Relaxed structures from a DFT study of one NO molecule in amorphous SiO2 of ordinary density, built by bond switching

They can include metastable forms, forms that only their symmetry keeps from distorting, and reference structures, such as a clean host or a free molecule. Many lattices were held, and may come from another functional. Learned potentials proposed many of the starting structures, and made any amorphous part.

A cell of the film with one added NO (1 N, 73 O and 36 Si atoms, net moment 1 μB), relaxed in r2SCAN+rVV10:
110
Lattice="11.4902 0.0023 0.0494 0.0017 11.7105 0.0344 0.0495 0.0341 11.5699" pbc="T T T"
O 4.942 4.187 0.228
O 2.569 5.851 0.211
Si 6.067 7.612 0.224
O 0.732 7.676 0.261
Si 1.258 2.069 0.364
Si 4.334 2.683 0.383
O 2.748 2.664 0.644
O 4.279 11.049 0.747
O 1.27 0.512 0.841
Si 8.152 4.192 1.145
O 5.1 6.685 1.122
O 0.207 3.002 1.181
Si 1.549 6.62 1.217
O 7.06 8.423 1.169
Si 6.816 1.522 1.44
Si 5.336 5.141 1.489
O 5.264 2.042 1.583
O 7.958 2.653 1.559
O 9.623 4.69 1.567
N 4.604 10.532 1.74
O 6.925 5.006 1.843
O 0.597 5.518 1.929
Si 11.091 4.245 2.095
O 9.263 9.249 2.054
O 2.393 7.477 2.327
Si 1.192 11.539 2.332
Si 7.809 8.719 2.541
O 2.107 10.196 2.519
O 7.147 0.533 2.648
O 11.142 11.072 2.604
O 4.353 4.7 2.668
O 0.157 8.478 2.83
Si 10.522 9.616 2.97
Si 1.728 8.721 3.13
O 1.664 0.99 3.305
O 7.874 7.413 3.493
O 7.082 9.823 3.453
O 10.882 3.8 3.647
Si 7.154 11.331 4.005
O 3.386 2.8 4.227
Si 4.187 4.198 4.181
O 10.065 9.625 4.508
Si 2.429 1.566 4.6
O 8.353 3.752 4.562
O 1.96 8.743 4.722
O 5.673 4.014 4.784
Si 9.926 3.61 4.949
O 3.311 5.347 4.889
O 5.832 11.593 4.884
O 8.482 11.601 4.917
Si 8.219 7.155 5.048
O 9.823 6.884 5.083
O 3.277 0.364 5.239
Si 7.107 4.312 5.453
Si 9.798 10.837 5.525
O 7.35 5.905 5.601
O 1.302 2.049 5.653
O 10.133 2.192 5.659
O 0.884 6.228 5.666
O 4.168 9.617 5.665
Si 4.534 11.202 5.742
O 11.176 11.659 5.727
O 7.831 8.395 6.014
O 10.356 4.624 6.138
Si 2.41 5.889 6.104
Si 10.819 6.165 6.136
Si 2.818 8.819 6.097
Si 11.409 1.441 6.281
O 3.079 7.293 6.594
O 7.12 3.58 6.896
O 9.549 10.171 6.968
O 2.398 4.721 7.217
Si 8.259 9.269 7.309
O 2.052 9.6 7.308
O 4.799 11.499 7.313
O 10.587 6.832 7.589
O 7.131 10.356 7.633
O 4.631 3.363 7.713
O 11.455 1.508 7.902
Si 6.179 3.372 8.191
Si 3.132 3.683 8.221
O 2.415 2.25 8.313
Si 5.688 10.56 8.283
O 5.081 9.059 8.443
O 8.594 8.323 8.563
Si 9.533 7.028 8.801
Si 1.194 1.387 8.918
O 8.593 5.735 8.931
Si 1.759 9.94 8.879
O 6.65 2.012 8.955
O 1.569 11.526 9.066
O 6.286 4.633 9.194
O 0.497 9.095 9.463
O 1.385 6.561 9.571
O 3.065 4.436 9.658
O 3.952 6.932 9.66
Si 4.284 8.515 9.74
O 5.772 11.322 9.695
O 2.968 9.439 9.843
Si 7.449 5.375 10.012
Si 6.046 1.112 10.169
Si 2.772 5.937 10.165
O 10.356 7.204 10.176
Si 0.4 7.675 10.255
O 0.866 2.033 10.371
O 4.667 1.865 10.602
O 6.921 6.723 10.731
O 5.213 8.732 11.032
O 8.068 4.374 11.112
O 6.981 0.965 11.493

A cell of the film with one added NO (1 N, 73 O and 36 Si atoms, net moment 1 μB), relaxed in r2SCAN+rVV10:
110
Lattice="11.4902 0.0023 0.0494 0.0017 11.7105 0.0344 0.0495 0.0341 11.5699" pbc="T T T"
O 4.96 4.155 0.237
O 2.557 5.833 0.214
Si 6.066 7.625 0.205
O 0.717 7.656 0.278
Si 1.249 2.064 0.354
Si 4.314 2.667 0.387
O 2.726 2.693 0.627
O 1.317 0.507 0.82
O 5.086 6.669 1.057
O 0.185 2.972 1.181
Si 8.127 4.206 1.152
Si 1.535 6.594 1.224
O 7.09 8.386 1.157
Si 6.784 1.525 1.456
Si 5.33 5.142 1.478
O 5.214 1.997 1.593
O 7.904 2.676 1.579
O 9.61 4.677 1.56
O 6.915 5.038 1.856
O 0.584 5.488 1.928
O 9.307 9.267 1.998
Si 11.073 4.221 2.09
O 2.382 7.438 2.338
Si 1.26 11.519 2.306
Si 7.864 8.724 2.504
O 2.169 10.17 2.479
O 11.202 11.074 2.584
O 7.126 0.55 2.669
O 4.34 4.724 2.662
O 0.18 8.489 2.833
Si 10.552 9.632 2.938
Si 1.757 8.717 3.122
O 1.73 0.959 3.293
O 4.78 8.326 3.313
O 7.133 9.831 3.413
O 7.955 7.43 3.469
O 10.864 3.776 3.639
Si 7.158 11.323 4.007
N 5.022 7.473 4.068
O 3.39 2.811 4.22
Si 4.183 4.213 4.175
O 10.048 9.65 4.461
Si 2.444 1.571 4.598
O 8.338 3.735 4.554
O 1.978 8.751 4.719
O 5.669 4.039 4.777
Si 9.91 3.597 4.94
O 3.298 5.349 4.889
O 5.822 11.535 4.877
O 8.471 11.608 4.934
Si 8.241 7.17 5.035
O 9.844 6.925 5.121
O 3.296 0.403 5.293
Si 7.106 4.322 5.444
Si 9.798 10.836 5.509
O 1.289 2.055 5.622
O 7.381 5.91 5.579
O 10.12 2.184 5.659
O 0.882 6.216 5.653
O 11.176 11.657 5.715
O 4.138 9.642 5.753
Si 4.537 11.215 5.783
O 7.805 8.409 5.986
O 10.337 4.623 6.117
Si 2.402 5.888 6.109
Si 10.825 6.155 6.144
Si 2.789 8.821 6.123
Si 11.406 1.44 6.265
O 3.051 7.293 6.617
O 7.109 3.593 6.892
O 9.563 10.143 6.942
O 2.386 4.714 7.214
Si 8.267 9.254 7.292
O 1.994 9.586 7.325
O 4.849 11.53 7.341
O 10.623 6.785 7.616
O 4.622 3.36 7.707
O 7.154 10.342 7.654
O 11.454 1.513 7.886
Si 6.169 3.382 8.188
Si 3.127 3.685 8.221
O 2.408 2.254 8.321
Si 5.714 10.563 8.305
O 8.612 8.289 8.527
O 5.083 9.074 8.473
Si 9.544 6.998 8.801
Si 1.18 1.39 8.914
O 8.596 5.711 8.929
Si 1.729 9.941 8.896
O 6.636 2.03 8.969
O 1.545 11.53 9.068
O 6.267 4.649 9.183
O 0.476 9.1 9.501
O 1.385 6.572 9.577
O 3.077 4.453 9.65
O 3.949 6.958 9.691
O 5.805 11.32 9.718
Si 4.275 8.544 9.769
O 2.954 9.46 9.85
Si 7.432 5.389 10.001
Si 6.045 1.118 10.181
Si 2.772 5.947 10.17
O 10.346 7.188 10.186
Si 0.387 7.668 10.272
O 0.842 2.034 10.365
O 4.643 1.83 10.616
O 6.909 6.761 10.68
O 8.03 4.397 11.121
O 5.195 8.775 11.071
O 6.977 0.986 11.506

A cell of the film with one added NO (1 N, 73 O and 36 Si atoms, net moment 1 μB), relaxed in r2SCAN+rVV10:
110
Lattice="11.4902 0.0023 0.0494 0.0017 11.7105 0.0344 0.0495 0.0341 11.5699" pbc="T T T"
O 4.957 4.16 0.237
O 2.558 5.835 0.215
Si 6.068 7.627 0.208
O 0.72 7.659 0.277
Si 1.249 2.066 0.354
Si 4.314 2.67 0.387
O 2.726 2.693 0.63
O 1.313 0.509 0.819
O 5.091 6.675 1.071
O 7.103 8.387 1.148
O 0.186 2.975 1.183
Si 8.128 4.204 1.152
Si 1.536 6.597 1.224
Si 6.785 1.524 1.454
Si 5.331 5.143 1.481
O 5.217 2 1.592
O 7.906 2.674 1.578
O 9.61 4.678 1.56
O 6.916 5.035 1.856
O 0.583 5.492 1.928
O 9.31 9.258 2.008
Si 11.074 4.224 2.091
O 2.39 7.437 2.337
Si 1.257 11.518 2.304
Si 7.863 8.718 2.505
O 2.173 10.175 2.475
O 11.201 11.069 2.583
O 7.126 0.545 2.664
O 4.342 4.726 2.665
O 0.194 8.487 2.831
Si 10.559 9.624 2.942
Si 1.772 8.721 3.122
O 1.722 0.959 3.293
N 4.76 8.308 3.311
O 7.129 9.826 3.413
O 7.947 7.423 3.468
O 10.865 3.781 3.641
Si 7.161 11.32 4.003
O 5.024 7.473 4.08
O 3.39 2.804 4.211
Si 4.181 4.207 4.175
O 10.06 9.641 4.468
Si 2.442 1.568 4.595
O 8.339 3.739 4.557
O 1.972 8.76 4.722
O 5.666 4.029 4.776
Si 9.911 3.6 4.943
O 3.292 5.336 4.894
O 5.826 11.536 4.876
O 8.477 11.602 4.926
Si 8.23 7.167 5.035
O 9.833 6.916 5.12
O 3.296 0.398 5.285
Si 7.102 4.32 5.444
Si 9.802 10.831 5.509
O 1.292 2.053 5.623
O 7.365 5.911 5.578
O 10.122 2.184 5.657
O 0.879 6.222 5.655
O 4.145 9.639 5.742
O 11.178 11.656 5.718
Si 4.539 11.213 5.778
O 7.803 8.408 5.987
O 10.341 4.622 6.122
Si 2.4 5.888 6.108
Si 10.822 6.156 6.144
Si 2.793 8.823 6.121
Si 11.407 1.441 6.266
O 3.059 7.293 6.605
O 7.108 3.593 6.892
O 9.56 10.143 6.943
O 2.38 4.721 7.221
Si 8.264 9.254 7.292
O 2.006 9.587 7.328
O 4.844 11.527 7.337
O 10.618 6.791 7.615
O 4.62 3.365 7.705
O 7.151 10.344 7.652
O 11.454 1.515 7.886
Si 6.166 3.383 8.186
Si 3.124 3.69 8.222
O 2.407 2.258 8.321
Si 5.711 10.563 8.303
O 8.606 8.292 8.529
O 5.084 9.073 8.474
Si 9.542 7.003 8.802
Si 1.18 1.393 8.914
O 8.595 5.715 8.932
Si 1.735 9.945 8.897
O 6.632 2.029 8.966
O 1.547 11.533 9.067
O 6.267 4.648 9.183
O 0.481 9.102 9.499
O 1.385 6.573 9.578
O 3.078 4.454 9.653
O 3.948 6.961 9.692
O 5.8 11.321 9.715
Si 4.276 8.546 9.772
O 2.957 9.466 9.855
Si 7.431 5.388 10.002
Si 6.043 1.118 10.179
Si 2.772 5.949 10.171
O 10.347 7.195 10.185
Si 0.389 7.672 10.271
O 0.842 2.038 10.366
O 4.643 1.834 10.616
O 6.902 6.756 10.683
O 8.03 4.395 11.121
O 5.195 8.776 11.074
O 6.976 0.986 11.502

A cell of the film with one added NO (1 N, 73 O and 36 Si atoms, net moment 1 μB), relaxed in r2SCAN+rVV10:
110
Lattice="11.4902 0.0023 0.0494 0.0017 11.7105 0.0344 0.0495 0.0341 11.5699" pbc="T T T"
O 4.993 4.194 0.243
O 2.578 5.818 0.183
O 0.662 7.534 0.168
Si 5.992 7.637 0.243
N 2.299 9.941 0.179
Si 1.28 2.135 0.381
Si 4.356 2.699 0.373
O 2.767 2.753 0.6
O 1.329 0.66 1.014
O 0.206 3.089 1.134
O 7.021 8.462 1.145
Si 8.147 4.228 1.161
Si 1.545 6.601 1.168
O 5.085 6.692 1.184
Si 6.812 1.531 1.464
O 7.941 2.681 1.546
Si 5.343 5.145 1.522
O 5.249 2.027 1.586
O 9.617 4.729 1.591
O 6.929 5.03 1.888
O 0.621 5.539 1.98
Si 11.088 4.283 2.106
O 9.21 9.372 2.058
O 2.382 7.55 2.204
Si 7.77 8.777 2.519
Si 1.192 11.64 2.466
O 11.133 11.162 2.637
O 7.133 0.586 2.712
O 4.35 4.671 2.682
O 0.151 8.572 2.68
O 2.123 10.3 2.663
Si 10.511 9.691 2.935
Si 1.715 8.756 3.057
O 7.002 9.851 3.438
O 1.617 1.063 3.474
O 7.887 7.466 3.461
O 10.869 3.784 3.642
Si 7.135 11.339 4.039
Si 4.186 4.24 4.217
O 3.374 2.856 4.335
O 10.134 9.63 4.497
O 8.33 3.733 4.562
O 1.929 8.601 4.639
Si 2.424 1.631 4.737
O 5.669 4.066 4.823
Si 9.905 3.597 4.94
O 3.324 5.423 4.887
O 5.825 11.592 4.946
O 8.49 11.557 4.925
O 9.856 6.876 5.008
Si 8.253 7.175 5.006
O 3.29 0.434 5.359
Si 7.117 4.334 5.47
Si 9.836 10.83 5.523
O 7.393 5.926 5.577
O 4.097 9.624 5.6
O 10.11 2.19 5.673
O 0.881 6.186 5.712
O 11.191 11.687 5.741
O 1.286 2.114 5.776
Si 4.512 11.19 5.786
O 7.883 8.41 5.988
Si 2.757 8.8 6.008
O 10.32 4.621 6.122
Si 2.419 5.891 6.132
Si 10.801 6.154 6.107
Si 11.383 1.463 6.329
O 3.042 7.319 6.628
O 7.128 3.611 6.922
O 9.608 10.152 6.965
O 1.9 9.637 7.109
O 2.466 4.691 7.21
Si 8.289 9.287 7.289
O 4.77 11.378 7.373
O 10.501 6.835 7.537
O 7.182 10.408 7.584
O 4.645 3.266 7.718
O 11.401 1.51 7.953
Si 6.188 3.341 8.209
Si 3.149 3.618 8.218
O 2.398 2.202 8.325
Si 5.759 10.507 8.307
O 5.299 8.953 8.482
O 8.568 8.352 8.564
Si 1.706 9.886 8.701
Si 9.462 7.02 8.76
Si 1.171 1.339 8.929
O 8.479 5.763 8.896
O 6.684 1.986 8.973
O 1.505 11.459 8.996
O 6.237 4.591 9.232
O 0.524 8.955 9.321
O 1.385 6.439 9.507
O 3.023 9.388 9.505
O 3.954 6.869 9.61
O 3.099 4.366 9.658
Si 4.316 8.445 9.662
O 5.832 11.285 9.714
Si 7.378 5.399 10.022
Si 2.783 5.871 10.135
O 10.328 7.132 10.109
Si 6.078 1.082 10.19
Si 0.384 7.559 10.156
O 0.884 1.954 10.402
O 4.693 1.838 10.617
O 6.82 6.748 10.722
O 8.061 4.451 11.132
O 5.063 8.712 11.068
O 6.994 0.944 11.528
O 1.208 10.145 11.555

A cell of the film with one added NO (1 N, 73 O and 36 Si atoms, net moment 1 μB), relaxed in r2SCAN+rVV10:
110
Lattice="11.4902 0.0023 0.0494 0.0017 11.7105 0.0344 0.0495 0.0341 11.5699" pbc="T T T"
O 2.622 5.817 0.226
O 5.015 4.152 0.26
Si 6.104 7.608 0.255
O 0.807 7.662 0.267
Si 1.308 2.057 0.373
Si 4.382 2.657 0.406
O 2.793 2.667 0.647
O 1.346 0.504 0.849
O 5.143 6.667 1.146
O 0.253 2.983 1.193
Si 8.188 4.185 1.176
Si 1.607 6.597 1.227
O 7.13 8.39 1.19
Si 6.853 1.501 1.475
Si 5.387 5.125 1.516
O 5.288 1.984 1.609
O 7.976 2.651 1.599
O 9.668 4.669 1.581
O 6.974 5.01 1.883
O 0.64 5.504 1.933
Si 11.139 4.229 2.104
O 9.32 9.264 2.087
O 2.459 7.444 2.336
Si 1.294 11.512 2.331
O 2.214 10.169 2.49
Si 7.871 8.709 2.561
O 11.241 11.056 2.625
O 7.196 0.516 2.681
O 4.4 4.673 2.687
O 0.235 8.471 2.825
Si 10.601 9.608 2.984
Si 1.81 8.709 3.12
O 1.768 0.954 3.317
O 7.95 7.405 3.514
O 7.112 9.803 3.464
O 10.935 3.789 3.658
Si 7.211 11.305 4.033
Si 4.244 4.183 4.205
O 3.454 2.781 4.263
O 10.156 9.603 4.527
Si 2.498 1.544 4.624
O 8.409 3.745 4.581
O 2.039 8.736 4.715
O 5.733 4.012 4.804
O 3.368 5.336 4.905
O 5.896 11.576 4.921
O 8.548 11.558 4.934
Si 9.983 3.595 4.959
O 9.887 6.864 5.109
Si 8.285 7.143 5.07
O 3.344 0.354 5.292
Si 7.166 4.304 5.475
Si 9.872 10.808 5.545
O 7.411 5.897 5.625
O 1.355 2.034 5.656
O 10.186 2.169 5.656
O 0.942 6.216 5.689
O 4.238 9.601 5.695
Si 4.6 11.186 5.785
O 11.241 11.642 5.751
O 7.898 8.387 6.031
Si 2.469 5.877 6.122
Si 2.878 8.807 6.101
O 10.421 4.598 6.154
Si 10.879 6.141 6.16
Si 11.463 1.43 6.288
O 3.134 7.283 6.608
O 7.178 3.568 6.918
O 9.625 10.145 6.991
O 2.46 4.706 7.231
Si 8.327 9.253 7.33
O 2.105 9.591 7.306
O 4.865 11.473 7.358
O 10.64 6.797 7.617
O 7.202 10.343 7.647
O 4.689 3.335 7.725
O 11.502 1.515 7.909
Si 6.234 3.359 8.211
Si 3.192 3.666 8.234
O 2.466 2.239 8.331
Si 5.768 10.538 8.32
O 5.173 9.036 8.501
O 8.655 8.303 8.582
Si 9.587 7.005 8.828
Si 1.236 1.38 8.928
Si 1.813 9.931 8.876
O 6.705 2.006 8.987
O 8.638 5.721 8.969
O 1.596 11.515 9.062
O 6.326 4.626 9.207
O 0.561 9.069 9.458
O 1.443 6.537 9.582
O 3.143 4.427 9.667
O 4.004 6.937 9.7
O 5.859 11.302 9.729
Si 4.338 8.52 9.785
O 3.029 9.456 9.842
Si 7.478 5.374 10.036
O 9.365 11.092 10.118
Si 6.112 1.096 10.199
Si 2.832 5.922 10.181
O 10.416 7.19 10.198
Si 0.462 7.655 10.265
O 0.909 2.022 10.382
O 4.717 1.822 10.635
O 6.936 6.729 10.734
N 10.212 10.863 10.886
O 8.087 4.376 11.145
O 5.228 8.747 11.108
O 7.045 0.958 11.524

A cell of the film with one added NO (1 N, 73 O and 36 Si atoms, net moment 1 μB), relaxed in r2SCAN+rVV10:
110
Lattice="11.6134 0.1651 0.2211 0.1657 11.8812 -0.0289 0.2211 -0.0281 11.6669" pbc="T T T"
Si 5.811 10.818 0.43
O 10.512 6.2 0.675
Si 11.582 2.865 1.028
O 11.658 8.625 1.031
Si 1.106 9.676 0.953
Si 9.517 5.03 1.131
O 7.22 11.13 1.146
O 4.454 2.269 1.196
O 11.259 1.306 1.258
O 6.412 4.396 1.527
O 2.482 9.067 1.479
O 1.353 3.082 1.556
O 4.779 10.317 1.551
O 10.409 3.788 1.662
O 9.69 11.362 1.947
O 0.601 10.739 2.054
O 8.573 5.645 2.305
Si 8.16 11.672 2.323
Si 10.925 0.174 2.353
Si 3.761 9.385 2.388
O 7.825 1.396 2.539
O 4.352 7.903 2.684
Si 4.238 2.111 2.779
Si 7.17 5.007 2.826
O 3.377 0.761 3.027
Si 1.762 3.563 3.051
O 1.509 5.145 3.175
O 3.348 3.357 3.288
O 6.19 6.067 3.52
O 6.581 8.652 3.543
O 5.585 2.037 3.663
O 11.523 7.352 3.731
O 7.803 10.925 3.728
O 10.895 0.831 3.827
Si 7.19 2.203 3.799
O 7.532 3.78 3.813
Si 5.49 7.496 3.754
O 9.147 8.646 3.821
O 3.386 10.179 3.776
O 0.922 2.687 4.138
Si 1.048 6.262 4.23
Si 7.785 9.404 4.273
Si 3.214 11.717 4.287
Si 10.184 7.698 4.582
Si 0.348 1.261 4.672
O 2.251 7.203 4.75
O 1.551 0.181 4.843
O 7.855 1.554 5.109
O 9.541 6.266 5.083
O 4.841 7.535 5.23
O 4.076 0.246 5.493
O 0.375 5.476 5.491
Si 3.392 7.303 5.898
O 10.674 8.483 5.92
O 7.52 9.292 5.866
Si 10.447 5.516 6.231
O 11.174 1.641 6.286
O 10.044 4.008 6.517
O 3.396 5.854 6.634
Si 7.686 1.16 6.663
Si 4.847 0.369 6.904
O 3.126 8.542 6.931
O 6.104 1.416 6.959
O 8.143 11.49 7
Si 7.146 10.215 7.144
O 5.618 10.771 7.138
Si 10.268 2.584 7.247
Si 10.848 7.968 7.441
O 8.778 2 7.504
O 10.325 6.431 7.57
O 0.786 7.836 7.63
O 4.088 3.568 7.863
O 3.841 0.909 8.046
Si 3.852 5.158 8.009
Si 2.052 8.686 8.144
O 9.98 8.952 8.364
O 5.208 5.905 8.511
O 7.272 9.396 8.509
O 1.583 10.188 8.554
O 11.027 2.743 8.659
Si 3.585 2.328 8.791
O 2.004 2.539 8.949
O 2.722 5.416 9.161
Si 0.553 2.133 9.49
O 2.662 8.041 9.491
O 0.565 0.538 9.704
Si 0.833 10.839 9.854
O 8.232 0.243 10.036
Si 5.655 6.211 10.042
Si 7.234 8.883 10.028
Si 10.165 9.075 9.963
O 6.778 7.347 10.056
O 4.334 2.356 10.228
Si 2.806 6.619 10.254
O 10.924 10.464 10.256
O 11.09 7.815 10.388
O 6.326 4.891 10.634
N 8.979 0.875 10.669
O 8.72 9.03 10.665
O 0.291 2.908 10.884
O 4.305 6.579 10.894
O 6.199 9.679 10.954
O 1.604 10.41 11.211
O 6.772 2.492 11.341
O 1.595 6.463 11.308
O 5.356 0.229 11.353
Si 5.278 1.831 11.429
O 8.741 4.407 11.639
Si 7.156 4.032 11.692
Si 11.739 7.277 11.771

A cell of the film with one added NO (1 N, 73 O and 36 Si atoms, net moment 1 μB), relaxed in r2SCAN+rVV10:
110
Lattice="11.6134 0.1651 0.2211 0.1657 11.8812 -0.0289 0.2211 -0.0281 11.6669" pbc="T T T"
Si 5.803 10.818 0.431
O 10.509 6.198 0.671
Si 11.587 2.867 1.027
O 11.655 8.623 1.027
Si 1.105 9.671 0.954
Si 9.517 5.028 1.13
O 7.218 11.142 1.136
O 4.442 2.273 1.201
O 11.263 1.309 1.26
O 6.408 4.405 1.525
O 2.477 9.061 1.489
O 1.358 3.085 1.555
O 4.78 10.303 1.554
O 10.412 3.789 1.66
O 9.684 11.372 1.929
O 0.593 10.735 2.051
Si 10.922 0.174 2.348
O 8.576 5.642 2.307
Si 8.157 11.673 2.32
Si 3.759 9.376 2.394
O 7.821 1.396 2.539
O 4.348 7.894 2.688
Si 4.233 2.108 2.784
Si 7.171 5.008 2.825
O 3.378 0.754 3.028
Si 1.759 3.561 3.053
O 1.507 5.143 3.179
O 3.342 3.351 3.3
O 6.196 6.068 3.525
O 6.572 8.657 3.548
O 5.582 2.034 3.666
O 11.518 7.348 3.734
O 7.806 10.921 3.722
O 10.887 0.824 3.826
Si 7.186 2.202 3.799
O 7.529 3.778 3.81
Si 5.488 7.493 3.758
O 9.139 8.637 3.822
O 3.386 10.173 3.781
O 0.911 2.683 4.133
Si 1.046 6.26 4.233
Si 7.782 9.403 4.274
Si 3.211 11.712 4.289
Si 10.179 7.693 4.585
Si 0.342 1.256 4.669
O 1.546 0.178 4.839
O 2.248 7.202 4.752
O 7.854 1.551 5.108
O 9.538 6.261 5.089
O 4.84 7.529 5.234
O 4.069 0.24 5.498
O 0.374 5.475 5.495
Si 3.39 7.299 5.9
O 10.668 8.483 5.921
O 7.521 9.299 5.867
Si 10.447 5.516 6.239
O 11.17 1.638 6.285
O 10.048 4.008 6.532
O 3.391 5.85 6.635
Si 7.68 1.16 6.662
Si 4.842 0.367 6.907
O 3.128 8.539 6.931
O 6.098 1.416 6.952
O 8.14 11.493 7.015
O 5.617 10.771 7.144
Si 10.267 2.579 7.25
Si 7.144 10.214 7.151
Si 10.846 7.973 7.444
O 8.775 1.998 7.503
O 10.326 6.435 7.575
O 0.784 7.843 7.629
O 4.096 3.568 7.865
Si 3.853 5.158 8.01
O 3.84 0.91 8.05
Si 2.054 8.685 8.145
O 9.979 8.959 8.364
O 5.205 5.913 8.512
O 7.27 9.383 8.507
O 1.594 10.188 8.556
O 11.017 2.717 8.668
Si 3.584 2.33 8.79
O 2.001 2.549 8.934
O 2.72 5.413 9.16
Si 0.56 2.127 9.491
O 2.662 8.035 9.491
O 0.591 0.535 9.711
Si 0.844 10.835 9.859
N 8.285 0.316 10.016
Si 5.654 6.21 10.045
Si 7.237 8.881 10.03
Si 10.166 9.079 9.964
O 6.774 7.348 10.067
O 4.321 2.356 10.233
Si 2.805 6.615 10.255
O 10.939 10.457 10.26
O 11.088 7.811 10.383
O 9.091 0.976 10.533
O 6.329 4.887 10.627
O 8.722 9.022 10.668
O 0.296 2.907 10.883
O 4.303 6.577 10.897
O 6.204 9.688 10.949
O 1.617 10.406 11.215
O 1.592 6.461 11.308
O 5.339 0.229 11.363
Si 5.268 1.832 11.434
O 6.76 2.491 11.352
O 8.738 4.401 11.642
Si 7.152 4.029 11.692
Si 11.736 7.275 11.767

A cell of the film with one added NO (1 N, 73 O and 36 Si atoms, net moment 1 μB), relaxed in r2SCAN+rVV10:
110
Lattice="11.6134 0.1651 0.2211 0.1657 11.8812 -0.0289 0.2211 -0.0281 11.6669" pbc="T T T"
Si 5.826 10.798 0.431
O 10.489 6.234 0.67
Si 11.555 2.872 1.031
Si 1.108 9.697 0.953
Si 9.501 5.055 1.116
O 11.656 8.646 1.059
O 7.248 11.115 1.122
O 4.487 2.228 1.186
O 11.192 1.321 1.257
O 6.408 4.363 1.501
O 2.497 9.099 1.463
O 1.331 3.059 1.564
O 4.807 10.319 1.574
O 10.398 3.822 1.657
O 0.62 10.775 2.048
O 9.692 11.337 1.988
O 8.541 5.659 2.284
Si 8.155 11.647 2.33
Si 10.918 0.184 2.363
Si 3.769 9.389 2.391
O 7.82 1.371 2.546
O 4.345 7.901 2.686
Si 4.247 2.099 2.767
Si 7.152 4.989 2.8
O 3.376 0.759 3.028
Si 1.766 3.553 3.047
O 3.356 3.357 3.249
O 1.51 5.136 3.168
O 6.15 6.023 3.503
O 6.59 8.595 3.561
O 5.584 2.037 3.668
O 11.522 7.345 3.721
O 7.762 10.9 3.724
O 10.903 0.847 3.834
Si 7.189 2.189 3.8
O 7.547 3.765 3.784
Si 5.473 7.464 3.756
O 9.151 8.653 3.837
O 3.39 10.175 3.781
O 0.949 2.684 4.156
Si 1.044 6.252 4.222
Si 7.773 9.384 4.285
Si 3.217 11.714 4.289
Si 10.19 7.695 4.581
Si 0.361 1.26 4.684
O 2.242 7.198 4.745
O 1.555 0.172 4.85
O 7.847 1.544 5.118
O 9.546 6.259 5.071
O 4.827 7.5 5.233
O 4.084 0.244 5.49
O 0.372 5.466 5.482
Si 3.374 7.293 5.902
O 10.688 8.467 5.924
O 7.508 9.294 5.878
Si 10.444 5.504 6.224
O 11.186 1.631 6.299
N 6.725 4.486 6.381
O 10.05 3.991 6.499
Si 7.677 1.162 6.676
O 7.357 5.418 6.676
O 3.355 5.852 6.651
Si 4.838 0.368 6.908
O 3.113 8.54 6.927
O 6.095 1.413 6.974
O 8.126 11.491 7.033
Si 10.271 2.577 7.249
Si 7.13 10.212 7.158
O 5.602 10.769 7.151
Si 10.849 7.95 7.446
O 8.783 1.991 7.511
O 10.326 6.413 7.567
O 0.783 7.817 7.647
O 4.081 3.575 7.882
O 3.82 0.912 8.038
Si 3.819 5.162 8.025
Si 2.045 8.682 8.149
O 9.971 8.934 8.359
O 5.167 5.924 8.526
O 7.25 9.383 8.518
O 1.562 10.181 8.55
O 11.025 2.752 8.662
Si 3.583 2.325 8.799
O 2.006 2.554 8.969
O 2.695 5.418 9.184
Si 0.552 2.142 9.493
O 2.67 8.044 9.494
O 0.569 0.547 9.695
Si 0.808 10.847 9.841
Si 7.226 8.855 10.034
Si 10.155 9.092 9.955
Si 5.638 6.198 10.054
O 6.781 7.317 10.063
O 4.348 2.33 10.226
O 10.889 10.497 10.23
Si 2.798 6.627 10.271
O 11.105 7.856 10.399
O 6.306 4.861 10.615
O 8.712 9.023 10.661
O 0.274 2.911 10.888
O 4.297 6.577 10.915
O 6.192 9.638 10.973
O 1.576 10.414 11.198
O 5.381 0.199 11.33
O 6.801 2.464 11.313
O 1.588 6.488 11.329
Si 5.308 1.801 11.413
O 8.736 4.421 11.617
Si 7.159 4.009 11.665
Si 11.733 7.307 11.786
